Simulation summary

RbNa2BO3 (Pmmn), B vacancy, in the growth that favours it most | r2SCAN with HSE06 band edges (remark: further charges may be stable) | E_f(q = +1, EF = E_VBM) 0.27 eV | E_f(q = 0, EF = E_VBM) 1.81 eV | E_f(q = -2, EF = E_VBM) 6.96 eV | E_f(q = -3, EF = E_VBM) 11.62 eV
IrP2 (P21/c), C on P's site, site 4e at 0.17 0.12 0.81, in the growth that favours it most | r2SCAN with HSE06 band edges | E_f(q = 0, EF = E_VBM) 3.09 eV | E_f(q = -1, EF = E_VBM) 3.10 eV
CdHgTe2 (Pmn21), Li incorporated on the Hg sublattice (Li(Hg)), growth conditions giving the lowest defect formation energy | r2SCAN+rVV10 with HSE06 band edges | E_f(q = +1, EF = E_VBM) 0.98 eV | E_f(q = 0, EF = E_VBM) 0.59 eV | E_f(q = -1, EF = E_VBM) 0.63 eV
CuSrSb (P63/mmc), C incorporated on the Sb sublattice (C(Sb)), growth conditions giving the lowest defect formation energy | r2SCAN+rVV10 with HSE06 band edges | E_f(q = 0, EF = E_VBM) 3.07 eV | E_f(q = -1, EF = E_VBM) 3.08 eV